Simulation summary

DFT (PBEsol) predicts that polar orthorhombic (Pca21) Hf0.5Zr0.5O2 with uncompensated vacancies on 3.12% of the O sites ((001) film at -2% biaxial strain, one quasi-random Hf16Zr16O62 cell, single domain, axis 1 the long one and 3 along the polarization as counted from fluorite) (remark: not checked against measurements) has an elastic constant C44 of 88 GPa, an elastic constant C55 of 98 GPa and an elastic constant C66 of 144 GPa. DD-PBE0 on HSE06 geometries gives N on B's site in BN (F-43m) (charge +1, spin 1/2, about C3v symmetry) a net spin on all the B atoms of 0.04 electrons and a net spin on all the N atoms of 0.96 electrons. binary-encounter-Bethe (BEB) theory on G0W0 levels//ωB97X-D3(BJ) gives gaseous IrHCl2 (name: dichlorohydridoiridium) (remark: not checked against measurements) a total electron-impact ionization cross section at 70 eV of 13.5 Å², a total electron-impact ionization cross section at 100 eV of 13.0 Å², a total electron-impact ionization cross section at 200 eV of 10.2 Å², a total electron-impact ionization cross section at 500 eV of 5.95 Å² and a total electron-impact ionization cross section at 1000 eV of 3.59 Å². RPBE on rescaled rev-vdW-DF2 geometries predicts that Cl diffusing outward at the Si-terminated (112) surface of MoSi₂ (tetragonal) (1.2 Cl/nm², most stable site at 2.15–4.3 Å depth → most stable site at depth ≤ 2.15 Å) (remark: not checked against measurements; metastable, as a structure with a displaced host atom lies over 1 eV lower; the saddle leads to a state with a displaced host atom; not the effective barrier, as the route passes a lower minimum that would trap the atom) has an energy of the saddle point relative to the starting site (without zero-point energy) of 0.29 eV. optB88-vdW//rev-vdW-DF2 gives the reaction Rh(EtCp)(cod)* → Rh(EtCp)* + cod* on Rh(111) precovered with 1.3 (EtCp) per nm² (1.57 nm² cell, cod: 1,5-cyclooctadiene) (remark: the same calculation in rev-vdW-DF2 missed its lab check on clean surfaces' barriers; DFT didn't follow the whole path; the clean surface's value is doubtful) an energy of the transition state less that on the clean surface, both relative to the gas of 0.08 eV. DFT (r2SCAN) gives an In atom (bonded to 5 O; to 6 O without the defect; 2.28 Å from the defect) at an O vacancy (charge +2; the missing O was bonded to 2 In and 1 Zn; nearest metals In at 2.3 Å, Zn at 2.6 Å, Zn at 2.8 Å, In at 2.9 Å and Zn at 3.2 Å) in amorphous indium gallium zinc oxide with an atomic ratio of In:Ga:Zn = 2:1:2 (remark: not checked against measurements; a learned potential made the glass; without the cell's charged background, about 0.2 eV higher per unit of positive charge; with the core hole its sign may differ) an initial-state In 1s binding-energy shift (relative to its element's mean in the defect-free film) of 0.74 eV and an initial-state In 1s binding-energy shift (relative to the same atom without the defect) of 0.60 eV. r2SCAN-D4//ωB97X-D3(BJ) predicts that the gas-phase conversion of Ta(CH₃)₃Cl₂ to Ta(CH₃CH₂O)(CH₃)₃Cl via protonolysis by CH₃CH₂OH with release of HCl (remark: the same calculation in ωB97M-V missed its lab check on activation energies) has an activation enthalpy at 298 K (from separated reactants, singlet path) of 3.8 kJ/mol. PBEsol ΔSCF on HSE06 geometries gives an O atom (bonded to 3 Al at 1.73 to 2.04 Å; 5.0 Å from the defect's centre; 4.3 Å into the amorphous Al2O3 from the interface) at an O vacancy (charge 0; 0.4 Å into the amorphous Al2O3 from the interface) in a stack of amorphous Al₂O₃ on an amorphous In₃GaZn₂O₈ substrate (remark: atoms' shifts narrowly missed their lab check; one small model of the interface) a core-level O 1s binding-energy shift (relative to the same atom without the defect) of 0.11 eV, an initial-state part of the O 1s shift (relative to the same atom without the defect) of 0.08 eV and a final-state (screening) part of the O 1s shift (relative to the same atom without the defect) of 0.03 eV.